LiFeAs₂O₇ in C2, monoclinic, Si_As defect, 1 out of 6; DD-r2SCANH (remark: doubtful); computed width of the largest electronic gap close to EF: 1.942 eV
Ga₂NP in Cm, monoclinic, Si_Ga defect (site 1 of 6), 1 out of 12; HSE06; computed width of the largest electronic gap close to EF: 0.472 eV; computed energy separation between the highest filled and lowest empty states: 0.000 eV